First-principles data

[MACE-MPA-0 (machine-learned potential)] SrPd3B [Imma]: atomic volume = 18.9 Å^3/atom
[SCAN] SrCd5Bi4 [P-3m1]: electronic density of states near the Fermi level (within about 0.2 eV) = 0.249 states/eV per atom
[HSE06 hybrid DFT] Fe3Co4Ni3 [No. 156]: magnetic moment = 1.88 Bohr magnetons per atom
[r2SCAN meta-GGA] CsLi3Ta4S12 [Im-3] (remark: doubtful): harmonic mean of the directional hole effective masses = 0.167 m_e
[optB88-vdW] PbHg3Te4 [Amm2]: electronic density of states near the Fermi level (within about 0.2 eV) = 0.263 states/eV per atom
[DFT (PBEsol)] NdCu2GeP [No. 107]: magnetic moment = 0.69 Bohr magnetons per atom
[r2SCAN meta-GGA] CoIn4Cu5 [No. 156]: electronic density of states near the Fermi level (within about 0.2 eV) = 0.402 states/eV per atom, maximum local spin moment = 1.812 Bohr magnetons
[PET-OMat-S+D3(BJ) (machine-learned potential)] Mo3S4Te2 [No. 156], -1% biaxial strain in the (0001) plane: atomic volume = 19.6 Å^3/atom
[r2SCAN meta-GGA] BaSrCo4P8 [No. 123], at 3 GPa: electronic density of states near the Fermi level (within about 0.4 eV) = 0.541 states/eV per atom
[LDA+SOC] Ir3Rh3Pt2Al8 [No. 42], Fmm2 order with 71% unlike pairs: electronic density of states near the Fermi level (within about 0.4 eV) = 0.282 states/eV per atom
[r2SCAN meta-GGA] In3Ga2Sb5 [No. 123]: ΔEf = 0.17 eV atom⁻¹
[r2SCAN+SOC] Ti3Ga2 [No. 127] (remark: doubtful: it includes the strain energy of another functional's geometry): ΔEf = -0.46 eV atom⁻¹
[DFT (PBEsol)] MgSc2Se2S2 [No. 5]: εs = 8.4
[HSE06 hybrid DFT] Hg2NBr [No. 194]: me* = 0.29 m_e
[mBJ] 8H-SiC, -1.6% biaxial strain in the (11-20) plane: me* = 0.41 m_e [observed: unstrained SiC (α, wurtzite, P63mc): electron mass = 0.6 m_e]
[HSE06+D3] C32H22O2 [No. 14], at 2 GPa: theoretical electronic band gap = 2.19 eV
[DFT (PBEsol)] MnFe2Ni8 [C2/m], +3.6% uniaxial strain along [100]: atomic volume = 10.9 Å^3/atom
[DFT (PBEsol)] Rh2CoBi [No. 139], spins parallel: magnetic moment = 0.53 Bohr magnetons per atom
[r2SCAN meta-GGA] TiSTe [No. 156]: electronic density of states near the Fermi level (within about 0.2 eV) = 0.380 states/eV per atom
[SevenNet-l3i5 (machine-learned potential)] Nb2Pt [No. 129] (remark: without LO-TO splitting): highest Γ-point phonon frequency = 193 cm^-1
[DFT (PBEsol)] BaNiGe2 [R-3m]: atomic volume = 21.4 Å^3/atom
[HSE06 hybrid DFT] In2Al2PAs3 [No. 35], -3% biaxial strain in the (001) plane: atomic volume = 24.0 Å^3/atom
[HSE06 hybrid DFT] Sr4Sn3Si [No. 25], +3% uniaxial strain along [001]: electronic density of states near the Fermi level (within about 0.2 eV) = 0.291 states/eV per atom
[DFT (PBEsol)] MnRh [Pm-3m], spins parallel: lattice parameter a = 2.987 Å, crystal density = 9.836 g/cm³, avg. NN distance rNN = 2.587 Å [observed: MnRh (β (CsCl type), Pm-3m): a = 3.051 Å (quenched from 900/550 °C)]